Relaxed structures from a DFT study of C substituting for Si at the coincidence interface of tetragonal MoSi2(110) with bcc Ta(110)

They can include metastable forms and reference structures, such as a clean host or a free molecule. Learned potentials proposed many of the starting structures, and made any amorphous part.

A periodic cell (CMo36Si71Ta56), relaxed in r2SCAN with the first 32 atoms held:
164
Lattice="-4.5389 7.8367 0 -9.0132 -7.8367 0 0 0 23.0665" pbc="T T T"
Ta -7.262 -4.161 19.727
Ta -6.916 -1.426 19.727
Ta -9.531 -0.243 19.727
Ta -9.186 2.493 19.727
Ta -10.165 -5.786 19.816
Ta -9.807 -2.971 19.803
Ta -4.37 -2.616 19.803
Ta -12.435 -1.868 19.816
Ta -1.448 -0.834 19.837
Ta -4.012 0.199 19.816
Ta -12.077 0.948 19.803
Ta -6.64 1.302 19.803
Ta -3.717 3.084 19.837
Ta -6.282 4.118 19.816
Si -9.293 -4.247 22.044
Si -4.885 -1.34 22.044
Si -11.562 -0.328 22.044
Si -7.155 2.578 22.044
Si -7.066 -5.446 22.104
Si -4.842 -4.059 22.104
Mo -7.089 -2.794 22.148
Si -9.336 -1.528 22.104
Si -7.111 -0.141 22.104
Si -2.608 -0.109 22.122
Mo -9.358 1.125 22.148
Si -2.557 2.359 22.122
Si -4.878 3.809 22.122
Si -4.826 6.277 22.122
Mo -9.31 -6.772 22.207
Mo -11.579 -2.854 22.207
Mo -4.868 1.185 22.207
Mo -7.137 5.104 22.207
Si -8.211 -6.09 1.322
Mo -10.467 -4.782 1.323
Mo -5.962 -4.765 1.291
Si -8.214 -3.477 1.297
Si -10.481 -2.172 1.322
Si -5.978 -2.135 1.299
Mo -12.736 -0.863 1.323
Mo -8.231 -0.847 1.291
Mo -3.726 -0.83 1.322
Si -10.483 0.442 1.297
Si -5.981 0.479 1.32
Si -1.459 0.462 1.332
Si -8.247 1.784 1.3
Si -3.721 1.763 1.333
Mo -5.996 3.088 1.323
Si -8.25 4.396 1.32
Si -3.728 4.379 1.332
Si -5.989 5.681 1.335
Mo -9.347 -6.737 3.583
Si -7.08 -5.422 3.577
Si -9.365 -4.129 3.58
Si -4.854 -4.131 3.579
Mo -11.617 -2.818 3.584
Mo -7.104 -2.817 3.572
Si -9.35 -1.504 3.58
Si -4.842 -1.506 3.581
Si -11.634 -0.212 3.579
Si -7.124 -0.213 3.576
Si -2.606 -0.213 3.585
Mo -9.371 1.1 3.572
Mo -4.859 1.1 3.582
Si -7.111 2.412 3.584
Si -2.589 2.413 3.584
Si -4.875 3.704 3.587
Mo -7.128 5.019 3.582
Si -4.858 6.331 3.583
Si -8.236 -6.098 5.846
Mo -10.487 -4.787 5.833
Mo -5.972 -4.788 5.838
Si -8.223 -3.474 5.843
Si -10.51 -2.185 5.849
Mo -12.759 -0.87 5.838
Mo -8.243 -0.868 5.845
Mo -3.726 -0.881 5.835
Si -10.491 0.443 5.838
Si -5.987 0.439 5.84
Si -1.461 0.444 5.845
Mo -6.004 3.056 5.837
Si -8.248 4.358 5.85
Si -3.734 4.358 5.85
Si -5.993 -2.182 5.854
Si -8.259 1.736 5.859
Si -3.749 1.735 5.862
Si -6.017 5.651 5.851
Mo -4.842 1.099 8.036
Mo -9.343 -6.775 8.102
Si -7.099 -5.464 8.117
Si -9.377 -4.162 8.107
Si -4.853 -4.129 8.125
Mo -11.631 -2.857 8.103
Mo -7.115 -2.861 8.114
Si -9.378 -1.552 8.098
Si -4.872 -1.495 8.123
Si -11.637 -0.242 8.101
Si -2.601 -0.232 8.094
Mo -9.403 1.089 8.112
Si -7.101 2.369 8.138
Si -2.616 2.379 8.099
Si -4.878 3.672 8.134
Mo -7.142 4.999 8.117
Si -4.878 6.3 8.097
Si -7.104 -0.203 8.172
Mo -10.493 -4.886 10.294
Mo -5.979 -4.773 10.341
Si -6.052 -2.005 10.338
Mo -12.74 -0.951 10.29
Mo -8.321 -0.909 10.283
Mo -3.736 -0.877 10.312
Si -8.241 1.724 10.295
Si -3.841 1.673 10.328
Mo -6.038 3.078 10.344
Si -8.18 -6.235 10.436
Si -8.243 -3.513 10.352
Si -10.457 -2.324 10.421
Si -1.437 0.316 10.357
Si -10.496 0.423 10.4
Si -3.714 4.216 10.438
Si -8.332 4.455 10.443
Si -6.03 5.658 10.362
Ta -5.526 -0.389 12.53
Ta -2.511 1.138 12.633
Ta -8.997 -7.674 12.682
Ta -8.635 -4.893 12.666
Ta -11.193 -3.752 12.699
Ta -5.695 -3.277 12.699
Ta -8.303 -2.212 12.721
Ta -2.841 -1.7 12.685
Ta -10.915 -0.994 12.691
Ta -8.333 0.474 12.663
C -6.525 1.481 12.71
Ta -4.776 2.529 12.719
Ta -7.752 3.249 12.701
Ta -4.769 5.235 12.671
Ta -10.736 1.798 12.767
Ta -4.32 -2.471 15.047
Ta -6.887 -1.331 15.044
Ta -3.987 0.331 15.027
Ta -6.572 1.459 14.996
Ta -10.121 -5.823 15.082
Ta -7.214 -4.122 15.08
Ta -9.798 -3.027 15.124
Ta -12.382 -1.878 15.1
Ta -1.436 -0.788 15.1
Ta -9.531 -0.25 15.136
Ta -12.098 0.907 15.127
Ta -9.175 2.566 15.082
Ta -6.253 4.264 15.064
Ta -3.641 3.16 15.166
Ta -9.022 -7.793 17.443
Ta -8.689 -4.992 17.401
Ta -5.75 -3.314 17.382
Ta -8.365 -2.205 17.387
Ta -2.884 -1.671 17.417
Ta -10.968 -1.073 17.407
Ta -5.462 -0.532 17.369
Ta -8.034 0.59 17.391
Ta -2.576 1.134 17.411
Ta -10.644 1.723 17.4
Ta -5.14 2.256 17.438
Ta -7.721 3.363 17.387
Ta -4.843 5.071 17.418
Ta -11.273 -3.882 17.455

A periodic cell (CMo36Si71Ta56), relaxed in r2SCAN with the first 32 atoms held:
164
Lattice="-4.5389 7.8367 0 -9.0132 -7.8367 0 0 0 23.0665" pbc="T T T"
Ta -7.262 -4.161 19.727
Ta -6.916 -1.426 19.727
Ta -9.531 -0.243 19.727
Ta -9.186 2.493 19.727
Ta -10.165 -5.786 19.816
Ta -9.807 -2.971 19.803
Ta -4.37 -2.616 19.803
Ta -12.435 -1.868 19.816
Ta -1.448 -0.834 19.837
Ta -4.012 0.199 19.816
Ta -12.077 0.948 19.803
Ta -6.64 1.302 19.803
Ta -3.717 3.084 19.837
Ta -6.282 4.118 19.816
Si -9.293 -4.247 22.044
Si -4.885 -1.34 22.044
Si -11.562 -0.328 22.044
Si -7.155 2.578 22.044
Si -7.066 -5.446 22.104
Si -4.842 -4.059 22.104
Mo -7.089 -2.794 22.148
Si -9.336 -1.528 22.104
Si -7.111 -0.141 22.104
Si -2.608 -0.109 22.122
Mo -9.358 1.125 22.148
Si -2.557 2.359 22.122
Si -4.878 3.809 22.122
Si -4.826 6.277 22.122
Mo -9.31 -6.772 22.207
Mo -11.579 -2.854 22.207
Mo -4.868 1.185 22.207
Mo -7.137 5.104 22.207
Si -8.2 -6.079 1.319
Mo -10.455 -4.77 1.323
Mo -5.95 -4.754 1.29
Si -8.203 -3.465 1.296
Si -10.468 -2.161 1.32
Si -5.968 -2.124 1.298
Mo -12.724 -0.852 1.322
Mo -8.219 -0.835 1.291
Mo -3.714 -0.818 1.323
Si -10.472 0.453 1.296
Si -5.97 0.49 1.32
Si -1.447 0.474 1.331
Si -8.236 1.794 1.296
Si -3.709 1.775 1.332
Mo -5.983 3.1 1.322
Si -8.24 4.408 1.317
Si -3.715 4.391 1.331
Si -5.978 5.693 1.33
Mo -9.324 -6.714 3.582
Si -7.061 -5.399 3.574
Si -9.34 -4.106 3.582
Si -4.834 -4.109 3.574
Mo -11.593 -2.795 3.582
Mo -7.081 -2.796 3.569
Si -9.327 -1.482 3.579
Si -4.821 -1.484 3.576
Si -11.61 -0.189 3.576
Si -7.102 -0.191 3.578
Si -2.584 -0.189 3.58
Mo -9.35 1.123 3.567
Mo -4.836 1.123 3.584
Si -7.088 2.433 3.576
Si -2.564 2.437 3.583
Si -4.851 3.727 3.578
Mo -7.106 5.042 3.579
Si -4.832 6.355 3.576
Si -8.204 -6.065 5.845
Mo -10.457 -4.758 5.835
Mo -5.938 -4.764 5.831
Si -10.469 -2.15 5.847
Si -5.964 -2.147 5.84
Mo -12.726 -0.837 5.835
Mo -8.215 -0.83 5.838
Mo -3.702 -0.839 5.838
Si -10.46 0.475 5.843
Si -1.427 0.479 5.845
Si -8.235 1.762 5.838
Si -3.713 1.767 5.844
Mo -5.967 3.081 5.831
Si -8.222 4.393 5.841
Si -3.692 4.394 5.843
Si -5.98 5.69 5.821
Si -8.188 -3.441 5.868
Si -5.954 0.47 5.856
Mo -9.312 -6.733 8.105
Si -7.064 -5.425 8.136
Si -9.311 -4.115 8.118
Si -4.863 -4.075 8.092
Mo -11.583 -2.811 8.103
Mo -7.096 -2.818 8.062
Si -9.323 -1.509 8.129
Si -4.855 -1.475 8.128
Si -11.59 -0.206 8.103
Si -2.57 -0.186 8.087
Mo -9.346 1.123 8.115
Mo -4.835 1.148 8.103
Si -7.091 2.423 8.08
Si -2.563 2.437 8.103
Si -4.827 3.735 8.084
Mo -7.087 5.052 8.075
Si -4.838 6.351 8.09
Si -7.078 -0.214 8.167
Si -8.214 4.399 10.162
Mo -10.4 -4.805 10.304
Mo -5.9 -4.776 10.34
Mo -12.698 -0.897 10.29
Mo -8.251 -0.813 10.347
Mo -3.718 -0.791 10.282
Mo -5.977 3.124 10.272
Si -8.123 -6.196 10.438
Si -8.04 -3.409 10.413
Si -10.387 -2.289 10.45
Si -10.439 0.417 10.365
Si -1.425 0.399 10.357
Si -6.006 0.553 10.425
Si -8.216 1.797 10.36
Si -3.729 1.837 10.367
Si -3.673 4.319 10.36
Si -5.999 5.778 10.393
C -4.583 -2.47 11.462
Ta -7.856 3.34 12.646
Ta -9.05 -7.755 12.673
Ta -8.695 -4.947 12.683
Ta -10.99 -1.016 12.681
Ta -5.482 -0.682 12.653
Ta -8.014 0.551 12.746
Ta -2.597 1.118 12.651
Ta -10.668 1.701 12.747
Ta -5.185 2.175 12.66
Ta -2.313 3.996 12.681
Ta -4.862 5.035 12.656
Ta -5.965 -3.372 12.82
Ta -8.494 -2.188 12.776
Ta -2.845 -1.729 12.767
Ta -7.302 -4.196 15.117
Ta -9.876 -3.06 15.108
Ta -4.359 -2.525 15.149
Ta -6.936 -1.385 15.091
Ta -1.457 -0.825 15.112
Ta -9.543 -0.264 15.082
Ta -4.035 0.283 15.056
Ta -12.129 0.857 15.103
Ta -6.625 1.398 15.071
Ta -1.164 1.978 15.062
Ta -9.21 2.53 15.071
Ta -3.74 3.085 15.082
Ta -6.316 4.194 15.054
Ta -3.434 5.895 15.07
Ta -8.723 -5.021 17.395
Ta -5.803 -3.353 17.408
Ta -8.41 -2.227 17.398
Ta -2.888 -1.681 17.444
Ta -10.989 -1.096 17.39
Ta -5.476 -0.565 17.395
Ta -0.024 0.014 17.431
Ta -8.056 0.565 17.386
Ta -2.595 1.131 17.402
Ta -10.667 1.684 17.391
Ta -5.164 2.235 17.415
Ta -7.754 3.349 17.386
Ta -2.297 3.938 17.431
Ta -4.865 5.04 17.405

A periodic cell (CMo36Si71Ta56), relaxed in r2SCAN with the first 32 atoms held:
164
Lattice="-4.5389 7.8367 0 -9.0132 -7.8367 0 0 0 23.0665" pbc="T T T"
Ta -7.262 -4.161 19.727
Ta -6.916 -1.426 19.727
Ta -9.531 -0.243 19.727
Ta -9.186 2.493 19.727
Ta -10.165 -5.786 19.816
Ta -9.807 -2.971 19.803
Ta -4.37 -2.616 19.803
Ta -12.435 -1.868 19.816
Ta -1.448 -0.834 19.837
Ta -4.012 0.199 19.816
Ta -12.077 0.948 19.803
Ta -6.64 1.302 19.803
Ta -3.717 3.084 19.837
Ta -6.282 4.118 19.816
Si -9.293 -4.247 22.044
Si -4.885 -1.34 22.044
Si -11.562 -0.328 22.044
Si -7.155 2.578 22.044
Si -7.066 -5.446 22.104
Si -4.842 -4.059 22.104
Mo -7.089 -2.794 22.148
Si -9.336 -1.528 22.104
Si -7.111 -0.141 22.104
Si -2.608 -0.109 22.122
Mo -9.358 1.125 22.148
Si -2.557 2.359 22.122
Si -4.878 3.809 22.122
Si -4.826 6.277 22.122
Mo -9.31 -6.772 22.207
Mo -11.579 -2.854 22.207
Mo -4.868 1.185 22.207
Mo -7.137 5.104 22.207
Si -8.203 -6.075 1.32
Mo -10.459 -4.767 1.324
Mo -5.954 -4.75 1.291
Si -8.206 -3.462 1.299
Si -10.473 -2.157 1.32
Si -5.971 -2.12 1.298
Mo -12.728 -0.848 1.323
Mo -8.223 -0.832 1.292
Mo -3.719 -0.815 1.324
Si -10.476 0.457 1.298
Si -5.974 0.493 1.322
Si -1.451 0.477 1.333
Si -8.241 1.798 1.297
Si -3.714 1.778 1.332
Mo -5.988 3.103 1.324
Si -8.244 4.412 1.32
Si -3.721 4.395 1.332
Si -5.983 5.697 1.331
Mo -9.332 -6.707 3.581
Si -7.069 -5.394 3.58
Si -9.35 -4.101 3.581
Si -4.843 -4.103 3.577
Mo -11.602 -2.789 3.58
Mo -7.088 -2.788 3.576
Si -9.336 -1.475 3.578
Si -4.828 -1.476 3.582
Si -11.62 -0.181 3.578
Si -7.111 -0.185 3.579
Si -2.592 -0.183 3.583
Mo -9.359 1.129 3.574
Mo -4.846 1.129 3.585
Si -7.098 2.441 3.579
Si -2.574 2.443 3.584
Si -4.862 3.734 3.582
Mo -7.117 5.048 3.582
Si -4.843 6.362 3.582
Mo -10.472 -4.737 5.833
Mo -5.952 -4.745 5.844
Si -10.484 -2.139 5.847
Mo -12.734 -0.837 5.83
Mo -8.223 -0.827 5.848
Mo -3.706 -0.824 5.843
Si -10.475 0.485 5.849
Si -5.961 0.485 5.846
Si -1.444 0.486 5.839
Mo -5.982 3.092 5.835
Si -8.236 4.404 5.835
Si -3.706 4.405 5.84
Si -5.994 5.699 5.847
Si -8.217 -6.059 5.864
Si -8.2 -3.432 5.85
Si -5.974 -2.139 5.854
Si -8.249 1.775 5.851
Si -3.723 1.779 5.854
Mo -9.304 -6.699 8.036
Si -7.082 -5.421 8.131
Si -9.336 -4.108 8.1
Si -4.841 -4.077 8.125
Mo -11.598 -2.795 8.101
Mo -7.079 -2.775 8.134
Si -9.344 -1.497 8.127
Si -4.825 -1.447 8.127
Si -11.622 -0.19 8.126
Si -7.106 -0.157 8.128
Si -2.561 -0.143 8.125
Mo -9.362 1.126 8.138
Mo -4.867 1.154 8.101
Si -2.559 2.42 8.117
Si -7.115 2.452 8.1
Si -4.837 3.733 8.081
Mo -7.124 5.057 8.09
Si -4.855 6.398 8.082
Si -5.979 5.66 10.193
Mo -10.436 -4.754 10.294
Mo -5.969 -4.756 10.341
Mo -12.776 -0.931 10.312
Mo -8.228 -0.832 10.344
Mo -3.676 -0.748 10.31
Si -3.671 1.832 10.333
Mo -6.002 3.127 10.28
Si -8.27 -6.249 10.415
Si -8.193 -3.485 10.37
Si -10.449 -2.276 10.421
Si -5.952 -2.086 10.389
Si -10.517 0.433 10.385
Si -5.991 0.606 10.433
Si -8.254 1.81 10.386
Si -3.697 4.294 10.359
Si -8.303 4.54 10.461
C -1.411 -0.746 11.383
Ta -2.548 1.038 12.589
Ta -4.875 5.077 12.623
Ta -8.681 -4.947 12.663
Ta -8.421 -2.216 12.747
Ta -2.914 -1.813 12.743
Ta -10.941 -1.022 12.684
Ta -5.507 -0.674 12.682
Ta -5.12 2.159 12.652
Ta -7.776 3.251 12.69
Ta -2.313 3.973 12.675
Ta -8.985 -7.716 12.759
Ta -5.807 -3.396 12.761
Ta -8.039 0.523 12.759
Ta -10.662 1.703 12.751
Ta -4.016 0.267 15.038
Ta -3.417 5.88 15.05
Ta -7.264 -4.198 15.095
Ta -9.848 -3.07 15.088
Ta -4.351 -2.544 15.118
Ta -6.928 -1.404 15.088
Ta -1.446 -0.843 15.138
Ta -9.526 -0.283 15.094
Ta -12.1 0.856 15.119
Ta -6.597 1.386 15.083
Ta -1.155 1.961 15.05
Ta -9.189 2.514 15.095
Ta -3.716 3.069 15.057
Ta -6.28 4.187 15.055
Ta -8.713 -5.021 17.384
Ta -5.787 -3.356 17.395
Ta -8.4 -2.239 17.394
Ta -2.886 -1.693 17.442
Ta -10.979 -1.108 17.39
Ta -5.468 -0.57 17.384
Ta -0.011 0.015 17.44
Ta -8.048 0.559 17.393
Ta -2.585 1.118 17.404
Ta -10.66 1.681 17.397
Ta -5.149 2.23 17.413
Ta -7.735 3.342 17.387
Ta -2.285 3.926 17.415
Ta -4.851 5.038 17.402

A periodic cell (CMo36Si71Ta56), relaxed in r2SCAN with the first 32 atoms held:
164
Lattice="-4.5389 7.8367 0 -9.0132 -7.8367 0 0 0 23.0665" pbc="T T T"
Ta -7.262 -4.161 19.727
Ta -6.916 -1.426 19.727
Ta -9.531 -0.243 19.727
Ta -9.186 2.493 19.727
Ta -10.165 -5.786 19.816
Ta -9.807 -2.971 19.803
Ta -4.37 -2.616 19.803
Ta -12.435 -1.868 19.816
Ta -1.448 -0.834 19.837
Ta -4.012 0.199 19.816
Ta -12.077 0.948 19.803
Ta -6.64 1.302 19.803
Ta -3.717 3.084 19.837
Ta -6.282 4.118 19.816
Si -9.293 -4.247 22.044
Si -4.885 -1.34 22.044
Si -11.562 -0.328 22.044
Si -7.155 2.578 22.044
Si -7.066 -5.446 22.104
Si -4.842 -4.059 22.104
Mo -7.089 -2.794 22.148
Si -9.336 -1.528 22.104
Si -7.111 -0.141 22.104
Si -2.608 -0.109 22.122
Mo -9.358 1.125 22.148
Si -2.557 2.359 22.122
Si -4.878 3.809 22.122
Si -4.826 6.277 22.122
Mo -9.31 -6.772 22.207
Mo -11.579 -2.854 22.207
Mo -4.868 1.185 22.207
Mo -7.137 5.104 22.207
Si -8.201 -6.076 1.318
Mo -10.457 -4.768 1.325
Mo -5.951 -4.75 1.294
Si -8.201 -3.461 1.304
Si -10.47 -2.159 1.319
Si -5.969 -2.121 1.303
Mo -12.727 -0.85 1.324
Mo -8.22 -0.833 1.294
Mo -3.718 -0.817 1.331
Si -10.473 0.455 1.298
Si -5.972 0.491 1.323
Si -1.449 0.475 1.331
Si -8.239 1.797 1.298
Si -3.712 1.776 1.331
Mo -5.986 3.102 1.331
Si -8.243 4.412 1.323
Si -3.718 4.393 1.331
Si -5.983 5.696 1.331
Mo -9.328 -6.71 3.583
Si -7.061 -5.395 3.579
Si -9.343 -4.102 3.578
Si -4.84 -4.102 3.585
Mo -11.598 -2.792 3.584
Mo -7.081 -2.789 3.588
Si -9.331 -1.478 3.58
Si -4.828 -1.481 3.605
Si -11.613 -0.184 3.576
Si -7.106 -0.191 3.586
Si -2.586 -0.186 3.58
Mo -9.354 1.126 3.572
Mo -4.837 1.122 3.593
Si -7.097 2.437 3.579
Si -2.569 2.441 3.577
Si -4.858 3.732 3.581
Mo -7.114 5.053 3.594
Si -4.837 6.358 3.579
Si -8.206 -6.06 5.845
Mo -10.466 -4.755 5.833
Mo -5.951 -4.758 5.841
Si -8.197 -3.437 5.847
Si -10.478 -2.145 5.847
Mo -12.732 -0.832 5.836
Mo -8.224 -0.831 5.845
Si -10.463 0.481 5.848
Si -5.967 0.48 5.846
Si -1.426 0.488 5.826
Si -3.721 1.782 5.836
Mo -5.973 3.087 5.838
Si -8.232 4.391 5.848
Si -3.7 4.4 5.842
Si -5.985 5.687 5.839
Si -5.963 -2.142 5.948
Mo -3.717 -0.834 5.907
Si -8.242 1.773 5.854
Mo -9.3 -6.722 8.095
Si -7.056 -5.424 8.124
Si -9.325 -4.115 8.108
Si -4.857 -4.001 8.123
Mo -11.592 -2.806 8.097
Mo -7.151 -2.837 8.136
Si -9.337 -1.503 8.126
C -4.208 -1.089 8.068
Si -11.593 -0.198 8.104
Si -7.054 -0.215 8.121
Si -2.461 -0.124 8.079
Mo -9.342 1.128 8.13
Mo -4.831 1.117 8.082
Si -2.581 2.447 8.09
Si -7.106 2.455 8.097
Si -4.838 3.74 8.085
Mo -7.138 5.1 8.083
Si -4.838 6.343 8.087
Mo -3.735 -0.788 10.165
Mo -10.447 -4.816 10.282
Mo -5.944 -4.767 10.336
Si -5.948 -2.119 10.309
Mo -12.711 -0.895 10.28
Mo -8.209 -0.843 10.336
Mo -5.993 3.15 10.259
Si -8.149 -6.205 10.444
Si -8.191 -3.491 10.399
Si -10.419 -2.29 10.449
Si -10.452 0.425 10.389
Si -1.42 0.398 10.374
Si -6.013 0.624 10.43
Si -8.227 1.819 10.365
Si -3.748 1.852 10.369
Si -3.689 4.322 10.362
Si -8.294 4.547 10.447
Si -6.016 5.769 10.36
Ta -2.9 -1.769 12.648
Ta -5.514 -0.666 12.645
Ta -2.604 1.113 12.639
Ta -4.867 5.042 12.648
Ta -9.044 -7.752 12.673
Ta -8.695 -4.934 12.687
Ta -11.315 -3.834 12.675
Ta -5.814 -3.382 12.742
Ta -10.961 -1.015 12.69
Ta -8.073 0.531 12.747
Ta -5.173 2.156 12.663
Ta -7.803 3.26 12.675
Ta -8.419 -2.201 12.765
Ta -10.691 1.717 12.762
Ta -4.03 0.269 15.045
Ta -7.273 -4.191 15.089
Ta -9.856 -3.063 15.102
Ta -4.342 -2.53 15.086
Ta -6.925 -1.397 15.081
Ta -1.466 -0.841 15.079
Ta -9.539 -0.275 15.092
Ta -12.125 0.858 15.101
Ta -6.616 1.386 15.091
Ta -1.163 1.969 15.06
Ta -9.198 2.523 15.089
Ta -3.73 3.078 15.084
Ta -6.297 4.187 15.053
Ta -3.433 5.891 15.06
Ta -8.715 -5.02 17.387
Ta -5.788 -3.355 17.391
Ta -8.399 -2.235 17.393
Ta -2.887 -1.687 17.423
Ta -10.984 -1.102 17.387
Ta -5.473 -0.571 17.381
Ta -0.022 0.014 17.426
Ta -8.056 0.562 17.392
Ta -2.589 1.122 17.396
Ta -10.669 1.684 17.395
Ta -5.156 2.23 17.424
Ta -7.744 3.348 17.385
Ta -2.291 3.932 17.428
Ta -4.859 5.04 17.399

A periodic cell (CMo36Si71Ta56), relaxed in r2SCAN with the first 32 atoms held:
164
Lattice="-4.5389 7.8367 0 -9.0132 -7.8367 0 0 0 23.0665" pbc="T T T"
Ta -7.262 -4.161 19.727
Ta -6.916 -1.426 19.727
Ta -9.531 -0.243 19.727
Ta -9.186 2.493 19.727
Ta -10.165 -5.786 19.816
Ta -9.807 -2.971 19.803
Ta -4.37 -2.616 19.803
Ta -12.435 -1.868 19.816
Ta -1.448 -0.834 19.837
Ta -4.012 0.199 19.816
Ta -12.077 0.948 19.803
Ta -6.64 1.302 19.803
Ta -3.717 3.084 19.837
Ta -6.282 4.118 19.816
Si -9.293 -4.247 22.044
Si -4.885 -1.34 22.044
Si -11.562 -0.328 22.044
Si -7.155 2.578 22.044
Si -7.066 -5.446 22.104
Si -4.842 -4.059 22.104
Mo -7.089 -2.794 22.148
Si -9.336 -1.528 22.104
Si -7.111 -0.141 22.104
Si -2.608 -0.109 22.122
Mo -9.358 1.125 22.148
Si -2.557 2.359 22.122
Si -4.878 3.809 22.122
Si -4.826 6.277 22.122
Mo -9.31 -6.772 22.207
Mo -11.579 -2.854 22.207
Mo -4.868 1.185 22.207
Mo -7.137 5.104 22.207
Si -8.207 -6.079 1.319
Mo -10.463 -4.772 1.331
Mo -5.957 -4.754 1.293
Si -8.209 -3.465 1.296
Si -10.476 -2.163 1.319
Si -5.973 -2.122 1.295
Mo -12.73 -0.853 1.331
Mo -8.225 -0.836 1.294
Mo -3.72 -0.817 1.327
Si -10.478 0.453 1.296
Si -5.972 0.493 1.326
Si -1.455 0.474 1.334
Si -8.242 1.795 1.297
Si -3.716 1.775 1.339
Mo -5.989 3.1 1.327
Si -8.245 4.409 1.319
Si -3.722 4.389 1.334
Si -5.986 5.693 1.333
Mo -9.339 -6.707 3.594
Si -7.069 -5.4 3.574
Si -9.352 -4.107 3.576
Si -4.844 -4.108 3.575
Mo -11.6 -2.803 3.595
Mo -7.093 -2.795 3.574
Si -9.34 -1.481 3.573
Si -4.831 -1.482 3.58
Si -11.624 -0.19 3.578
Si -7.113 -0.189 3.577
Si -2.598 -0.187 3.589
Mo -9.363 1.122 3.574
Mo -4.846 1.125 3.599
Si -7.101 2.435 3.582
Si -2.581 2.433 3.607
Si -4.864 3.724 3.59
Mo -7.119 5.042 3.582
Si -4.85 6.352 3.581
Si -8.214 -6.072 5.838
Mo -5.962 -4.754 5.844
Si -8.201 -3.438 5.829
Si -10.493 -2.143 5.841
Si -5.98 -2.148 5.847
Mo -12.741 -0.837 5.838
Mo -8.236 -0.842 5.842
Mo -3.719 -0.842 5.838
Si -10.475 0.476 5.843
Si -5.972 0.474 5.846
Si -1.449 0.468 5.845
Si -8.253 1.767 5.848
Mo -5.995 3.082 5.834
Si -8.238 4.394 5.847
Si -3.726 4.393 5.846
Si -6.002 5.684 5.849
Mo -10.482 -4.765 5.91
Si -3.727 1.774 5.947
Mo -9.342 -6.711 8.082
Si -7.073 -5.437 8.121
Si -9.24 -4.057 8.094
Si -4.84 -4.083 8.126
Mo -11.585 -2.856 8.081
Mo -7.081 -2.791 8.129
Si -9.356 -1.495 8.119
Si -4.842 -1.476 8.101
Si -11.614 -0.203 8.097
Si -7.115 -0.161 8.128
Si -2.602 -0.134 8.087
Mo -9.374 1.125 8.125
Mo -4.938 1.094 8.114
Si -7.122 2.449 8.101
C -1.953 2.79 8.055
Si -4.809 3.664 8.09
Mo -7.124 5.061 8.101
Si -4.861 6.342 8.086
Mo -10.498 -4.825 10.161
Mo -5.973 -4.751 10.335
Mo -12.719 -0.902 10.261
Mo -8.249 -0.842 10.336
Mo -3.745 -0.761 10.279
Si -3.76 1.853 10.302
Mo -6.03 3.148 10.285
Si -8.179 -6.212 10.439
Si -8.23 -3.491 10.395
Si -10.441 -2.303 10.446
Si -5.997 -2.099 10.396
Si -10.493 0.43 10.377
Si -1.418 0.39 10.362
Si -6.037 0.613 10.45
Si -8.274 1.819 10.384
Si -3.697 4.295 10.366
Si -8.305 4.544 10.443
Si -6.015 5.764 10.351
Ta -2.565 1.147 12.619
Ta -4.838 5.042 12.643
Ta -9.017 -7.749 12.665
Ta -8.662 -4.93 12.662
Ta -11.274 -3.812 12.653
Ta -2.868 -1.751 12.668
Ta -10.92 -1.007 12.679
Ta -5.486 -0.654 12.687
Ta -5.126 2.166 12.659
Ta -7.753 3.264 12.682
Ta -5.76 -3.386 12.766
Ta -8.371 -2.201 12.758
Ta -8.029 0.534 12.757
Ta -10.646 1.719 12.755
Ta -10.152 -5.86 15.046
Ta -7.25 -4.19 15.089
Ta -9.837 -3.057 15.094
Ta -4.322 -2.523 15.097
Ta -12.424 -1.937 15.056
Ta -6.904 -1.392 15.093
Ta -1.439 -0.83 15.078
Ta -9.518 -0.271 15.09
Ta -4.002 0.283 15.051
Ta -12.103 0.862 15.094
Ta -6.59 1.394 15.093
Ta -9.175 2.526 15.091
Ta -3.7 3.092 15.074
Ta -6.271 4.196 15.056
Ta -8.704 -5.015 17.383
Ta -11.292 -3.899 17.424
Ta -5.777 -3.35 17.394
Ta -8.39 -2.231 17.393
Ta -2.876 -1.682 17.425
Ta -10.975 -1.097 17.387
Ta -5.463 -0.564 17.386
Ta -0.012 0.018 17.423
Ta -8.046 0.567 17.394
Ta -2.577 1.128 17.394
Ta -10.659 1.688 17.393
Ta -5.142 2.237 17.423
Ta -7.732 3.352 17.386
Ta -4.845 5.045 17.399
